Simulation summary

Ir(C2H4)2(acac) adsorbed on Ir(111) precovered with 23.0 B per nm², 1.61 nm² cell, acac: acetylacetonate; rev-vdW-DF2 (remark: the layer has a lower arrangement that the search missed; the search may have missed a lower arrangement of the layer); smallest bond length between Ir of the adsorbate and B of the surface 2.15 Å; smallest bond length between C of the adsorbate and B of the surface 1.67 Å; maximum Ir–C bond distance in the adsorbate 2.18 Å; longest C–C bond in the adsorbed species 1.50 Å; maximum Ir–O bond distance in the adsorbate 2.35 Å; maximum C–O bond distance in the adsorbate 1.25 Å